DFT results

delafossite CuInO2 (11-20) surface (space group R-3m), 5.0 Å thick layer; PBE+D3 (remark: doubtful: it includes the strain energy of another functional's geometry); surface energy 1.12 J/m²
MoTi (110) surface (space group Pm-3m), 8.8 Å thick layer; PBEsol; surface energy 2.26 J/m²
Au2CuSn (110) surface (space group P4mm), 10.1 Å thick layer; PBE (remark: doubtful: it includes the strain energy of another functional's geometry); surface energy 0.62 J/m²
wurtzite AlAs (10-10) surface, 17.4 Å thick layer; PBEsol; surface energy 0.71 J/m²
ZrWN2 (space group P-6m2), (11-20) surface, 3.6 Å film; PBEsol; surface energy 1.51 J/m²
zinc-blende AlP (110) surface, 9.7 Å thick layer; PBE (remark: doubtful: it includes the strain energy of another functional's geometry); surface energy 0.91 J/m²
columbite-type SnO2 (001) surface, 5.2 Å thick layer; rigid-ion Morse (force field); surface energy 1.89 J/m²
Co2GeSi (100) surface (space group P2_1), 8.9 Å thick layer; WC; surface energy 1.79 J/m²
Sc3In2N5 (010) surface (space group Immm), 9.1 Å thick layer; PBE (remark: doubtful: it includes the strain energy of another functional's geometry); surface energy 0.83 J/m²
IrPtSi2 (100) surface (space group Pmn2_1), 7.1 Å thick layer; vdW-DF-cx (remark: doubtful: it includes the strain energy of another functional's geometry); surface energy 2.34 J/m²
LuOF (space group R-3m), (0001) surface, 6.2 Å film; SevenNet-l3i5 (machine-learned potential); surface energy 1.12 J/m²
NaNO2 (100) surface (space group Imm2), 8.9 Å thick layer; PBE+D2 (remark: doubtful: it includes the strain energy of another functional's geometry); surface energy 0.31 J/m²
Al3P2As (space group P3m1), (11-20) surface, 9.9 Å film; PBE; surface energy 0.81 J/m²
GeSnO4 (010) surface (space group Cmmm), 6.6 Å thick layer; vdW-DF (remark: doubtful: it includes the strain energy of another functional's geometry); surface energy 0.78 J/m²
YTi2Ga4 (space group I4/mmm), (101) surface, 8.3 Å film; r2SCAN (remark: doubtful: it includes the strain energy of another functional's geometry); surface energy 1.46 J/m²
InGa2SbAs2 (space group P3m1), (11-20) surface, 8.6 Å film; PBE+D3 (remark: doubtful: it includes the strain energy of another functional's geometry); surface energy 0.60 J/m²